[Boltzmann equation in r2SCAN+rVV10, with Cd's mass set to 72.6] tetragonal BeCdGe2P4 [I-4, No. 82], temperature: 300, mass of: Cd, mass: 72.6: coherence fraction κC/(κP + κC) at 300 K from r2SCAN BTE calculations with one element's mass modified = 0.23 %, relative weight of four-phonon processes in the scattering of heat-conducting phonons at 300 K after changing the mass of one atomic species (r2SCAN Boltzmann transport) = 7.2 %, phonon MFP at 50% κL accumulation at 300 K from the r2SCAN BTE with the atomic mass of one element modified = 428.0 nm, κph,a (300 K, r2SCAN BTE, modified mass for one atomic species) = 28.70 W/m·K, κl,b (300 K, BTE, r2SCAN, mass substitution on one element) = 28.70 W/m·K, r²SCAN Boltzmann transport lattice thermal conductivity κ_lat along c at 300 K with an artificial mass for one element = 25.53 W/m·K
[r2SCAN] monoclinic YCu4P2 [C2/c, No. 15], NSP calculation: enthalpy of formation = -0.57 eV/atom
[r2SCAN] HgCd2 [I4/mmm], (100) surface: γ_surf = 0.48 J m-2
[r2SCAN] cubic ordered Hf0.5Zr0.5Mo [Fm-3m, No. 225]: magnetic moment per atom = 0.18 μB/atom